- H-terminated Ge(110) (one H per surface Ge atom), etch step (*Ge)(*GeH)2GeH + H2O(g) + H2O(g) → (*GeH)2GeH(OH) + *GeH + H2O(g) (H2O breaking the Ge-Ge back bond, with a second H2O as the proton's relay), simulation box with 1.36 nm² in-plane area: HSE06-D3(BJ)//r2SCAN+rVV10 with a ωB97M-V cluster correction (remark: not checked against measurements) coadsorption energy E_coads of both reactant molecules (negative = bound) -0.49 eV, reaction energy ΔEr (free reactants → free products) 0.62 eV, reaction energy from separated reactants to adsorbed products 0.53 eV, desorption energy E_des of the volatile product 0.08 eV